Computed values

crystal & case & method & remark & log10 of the rate of crossing the barrier in s⁻¹ (from the gas at 1 Torr, per free site, 25 °C) & log10 of the rate of crossing the barrier in s⁻¹ (from the gas at 1 Torr, per free site, 250 °C) & log10 of the rate of crossing the barrier in s⁻¹ (from the gas at 1 Torr, per free site, 600 °C) & log10 of the rate constant of crossing the barrier in s⁻¹ (from the adsorbed state, 25 °C) \\
\hline
Si(110) surface with each topmost Si atom bonded to one H atom & etch step (*Si)(*SiH)2SiH + HCl(g) → (*Si)(*SiH)2SiCl + H2(g) (HCl replacing H), 1.25 nm² cell & transition-state theory on HSE06-D3(BJ)//r²SCAN+rVV10 with a ωB97M-V cluster correction & r2SCAN+rVV10 missed its lab check on barriers & -20.7 & -10.3 & -4.7 & -13.7 \\